First-principles data

compound & symmetry & system & theory & remark & result \\
\hline
BaB$_{2}$O$_{3}$F$_{2}$ & P2$_{1}$ & - & r2SCAN meta-GGA & - & net spin moment 0.00 Bohr magnetons per atom \\
La$_{2}$NiFeO$_{6}$ & R$\bar{3}$ & - & r2SCAN+U & the magnetic order is undecided & maximum atomic magnetic moment μ$_{max}$ 3.73 μ_B; saturation magnetization 0.59 T; absolute DOS spin polarization at E$_{F}$ 100 %; E(lowest non-FM order) − E(FM) 4 meV per magnetic atom \\
cotunnite-type ZrO$_{2}$ & Pnma & compare: structure & LDA against the same structure & - & E − E$_{ref}$ (LDA, ref: lower-energy structure in the trial report) 42 meV/atom \\
Li$_{4}$CuCl$_{5}$ & C2/m & - & r2SCAN meta-GGA & - & calculated VBM–CBM gap 3.14 eV \\
K$_{2}$LaBiSe$_{4}$ & P2/m & - & r2SCAN+rVV10 & - & net spin moment 0.00 Bohr magnetons per atom \\
Ti$_{2}$Ni$_{2}$Sn & P4$_{2}$/mnm & - & r2SCAN meta-GGA & - & calculated density 7.51 g/cm³; energy relative to the most stable decomposition products 13 meV/atom; E$_{coh}$ per atom 4.88 eV/atom; DOS(E$_{F}$) 0.46 per eV per atom \\
NaSb3O8 & I222 & - & r2SCAN meta-GGA & - & net spin moment 0.00 Bohr magnetons per atom \\
NaV2O4 & C2/m & - & r2SCAN meta-GGA & the magnetic order is undecided & net spin moment 0.43 Bohr magnetons per atom \\